| Crystal | Case | Theory | Remark | Result |
|---|---|---|---|---|
| amorphous InGaZnO_x (In/Ga/Zn molar ratio 10/1/1) | In atom (bonded to 5 O; 2.64 Å from the defect) at an O vacancy (charge +2; the missing O was bonded to 4 In; nearest metals In at 2.2 Å, In at 2.5 Å, In at 2.6 Å, In at 2.6 Å and In at 3.7 Å) | LAK on r²SCAN geometries | such values missed their lab check, which had only other elements; a learned potential made the glass; the sign means little, as η is near 1 | ¹¹⁵In NMR quadrupolar coupling parameter C_Q -237 MHz |
| amorphous In-Zn oxide (In:Zn = 2:1) | In atom (bonded to 5 O; 3.50 Å from the defect) (the lower in coupling of 2 such) at interstitial H (charge -1; as H on metal; nearest metals Zn at 1.6 Å, Zn at 1.7 Å, In at 3.0 Å, Zn at 3.3 Å and In at 3.4 Å) | LAK on r²SCAN geometries | such values missed their lab check, which had only other elements; a learned potential made the glass; usually not the lowest form at this charge | ¹¹⁵In NMR quadrupolar coupling parameter C_Q 269 MHz |
| amorphous In-Ga-Zn oxide (In:Ga:Zn = 1:3:2) | In atom (with a share of the trapped electrons; neighbours O at 2.05, 2.23, 2.37 and 2.63 Å; nearest metal In at 2.90 Å; 1.44 Å from the defect) at an O vacancy holding one H (charge -1; as H on metal; the missing O was bonded to 2 In and 1 Ga; nearest metals In at 1.4 Å, In at 1.8 Å, Ga at 2.3 Å, Zn at 3.4 Å and Zn at 3.4 Å) | r2SCAN | such values missed their lab check, which had only other elements; a learned potential made the glass; metals trap two of the electrons, and in HSE06 such forms are almost never as stable as charge +1 | ¹¹⁵In NMR quadrupolar coupling parameter C_Q -423 MHz; asymmetry parameter η of the electric field gradient tensor 0.35 |
| amorphous InGaZnO_x (In/Ga/Zn molar ratio 1/1/2) | In atom (bonded to 5 O at 2.04 to 2.25 Å), defect-free quenched configuration #1 | r²SCAN with semicore states | such values missed their lab check, which had only other elements; a learned potential made the glass; the sign means little, as η is near 1 | ¹¹⁵In NMR quadrupolar coupling parameter C_Q -199 MHz |
| amorphous InGaZnO_x (In/Ga/Zn molar ratio 3/1/2) | In atom (bonded to 5 O; 2.58 Å from the defect) at interstitial H (charge +1; as a hydroxyl; nearest metals Ga at 2.4 Å, In at 2.6 Å, In at 2.6 Å, Zn at 2.7 Å and In at 2.8 Å) | LAK on r²SCAN geometries | such values missed their lab check, which had only other elements; a learned potential made the glass; the sign means little, as η is near 1 | ¹¹⁵In NMR quadrupolar coupling parameter C_Q 164 MHz |
| amorphous InGaZnO_x (In/Ga/Zn molar ratio 4/2/3) | In atom (neighbours O at 2.10, 2.13, 2.14, 2.28 and 2.37 Å; H at 1.91 Å; nearest metal Ga at 3.04 Å; 1.91 Å from the defect) at an O vacancy holding one H (charge -1; as H on metal; the missing O was bonded to 3 In and 1 Zn; nearest metals In at 2.2 Å, In at 2.2 Å, Zn at 2.3 Å, In at 2.3 Å and Ga at 3.2 Å) | HSE06 on r²SCAN geometries | such values missed their lab check, which had only other elements; a learned potential made the glass; it may ionize in a larger cell; metals trap two of the electrons, and in HSE06 such forms are almost never as stable as charge +1 | ¹¹⁵In NMR quadrupolar coupling parameter C_Q 191 MHz; asymmetry parameter η of the electric field gradient tensor 0.50 |
| InGaZnO₄ quenched into the amorphous state at 3 K ps⁻¹ | In atom (neighbours O at 2.07, 2.11 and 2.18 Å; H at 1.70 Å; nearest metal Ga at 3.32 Å; 1.7 Å from the defect) at interstitial H (charge -1; as H on metal; nearest metals In at 1.7 Å, Zn at 2.5 Å, Ga at 2.7 Å, Ga at 2.7 Å and Ga at 3.6 Å) | r2SCAN | such values missed their lab check, which had only other elements; a learned potential made the glass; usually not the lowest form at this charge; includes a lasting rearrangement of the glass | ¹¹⁵In NMR quadrupolar coupling parameter C_Q -470 MHz; asymmetry parameter η of the electric field gradient tensor 0.34 |
| amorphous In-Zn oxide (In:Zn = 1:1) | In atom (bonded to 5 O; to 6 O without the defect; 2.57 Å from the defect) at an O vacancy (charge +2; the missing O was bonded to 3 In and 1 Zn; nearest metals Zn at 2.1 Å, In at 2.4 Å, In at 2.6 Å, In at 2.7 Å and Zn at 2.8 Å) | r2SCAN | such values missed their lab check, which had only other elements; a learned potential made the glass; the sign means little, as η is near 1 | ¹¹⁵In NMR quadrupolar coupling parameter C_Q -153 MHz; asymmetry parameter η of the electric field gradient tensor 0.97 |
| amorphous indium zinc oxide with an atomic In:Zn ratio of 5:1 | In atom (bonded to 5 O; 2.15 Å from the defect) at an O vacancy (charge +2; the missing O was bonded to 4 In; nearest metals In at 2.1 Å, In at 2.2 Å, In at 2.3 Å, In at 2.3 Å and In at 3.4 Å) | r2SCAN | such values missed their lab check, which had only other elements; a learned potential made the glass; includes a lasting rearrangement of the glass | ¹¹⁵In NMR quadrupolar coupling parameter C_Q 244 MHz; asymmetry parameter η of the electric field gradient tensor 0.13 |
| amorphous In-Ga-Zn oxide (In:Ga:Zn = 5:1:3) | In atom (bonded to 5 O at 2.06 to 2.27 Å), defect-free, quenched sample 2 | r²SCAN with semicore states | such values missed their lab check, which had only other elements; a learned potential made the glass | ¹¹⁵In NMR quadrupolar coupling parameter C_Q 234 MHz |
| amorphous InGaZnO_x (In/Ga/Zn molar ratio 4/1/1) | In atom (bonded to 6 O; 2.11 Å from the defect) at an O vacancy (charge +2; the missing O was bonded to 3 In and 1 Ga; nearest metals Ga at 1.6 Å, In at 2.1 Å, In at 2.5 Å, In at 2.8 Å and In at 3.3 Å) | HSE06 on r²SCAN geometries | such values missed their lab check, which had only other elements; a learned potential made the glass | ¹¹⁵In NMR quadrupolar coupling parameter C_Q -119 MHz |
| amorphous InGaZnO_x (In/Ga/Zn molar ratio 2/1/3) | In atom (bonded to 6 O at 2.11 to 2.52 Å), defect-free quenched configuration #1 | HSE06 on r²SCAN geometries | such values missed their lab check, which had only other elements; a learned potential made the glass; the sign means little, as η is near 1 | ¹¹⁵In NMR quadrupolar coupling parameter C_Q -194 MHz |
| In₂O₃ in the amorphous state | In atom (bonded to 6 O; 3.47 Å from the defect) at interstitial H (charge +1; as a hydroxyl; nearest metals In at 2.7 Å, In at 2.7 Å, In at 2.8 Å, In at 3.1 Å and In at 3.3 Å) | LAK on r²SCAN geometries | such values missed their lab check, which had only other elements; a learned potential made the glass; includes a lasting rearrangement of the glass | ¹¹⁵In NMR quadrupolar coupling parameter C_Q -312 MHz |
| amorphous InGaZnO_x (In/Ga/Zn molar ratio 2/1/1) | In atom (bonded to 5 O at 2.05 to 2.22 Å), defect-free quenched configuration #7 | LAK on r²SCAN geometries | such values missed their lab check, which had only other elements; a learned potential made the glass | ¹¹⁵In NMR quadrupolar coupling parameter C_Q -168 MHz |
| amorphous InGaZnO_x (In/Ga/Zn molar ratio 3/2/1) | In atom (bonded to 6 O; 3.66 Å from the defect) at an O vacancy (charge +2; the missing O was bonded to 2 In and 1 Zn; nearest metals In at 2.3 Å, In at 2.6 Å, Zn at 2.8 Å, Ga at 2.9 Å and Ga at 3.4 Å) | HSE06 on r²SCAN geometries | such values missed their lab check, which had only other elements; a learned potential made the glass | ¹¹⁵In NMR quadrupolar coupling parameter C_Q -156 MHz |
| amorphous indium gallium oxide with an atomic In:Ga ratio of 3:1 | In atom (bonded to 6 O; 3.01 Å from the defect) at interstitial H (charge +1; as a hydroxyl; nearest metals In at 2.7 Å, In at 2.8 Å, In at 2.8 Å, In at 3.0 Å and In at 3.0 Å) | r2SCAN | such values missed their lab check, which had only other elements; a learned potential made the glass; includes a lasting rearrangement of the glass | ¹¹⁵In NMR quadrupolar coupling parameter C_Q -172 MHz; asymmetry parameter η of the electric field gradient tensor 0.65 |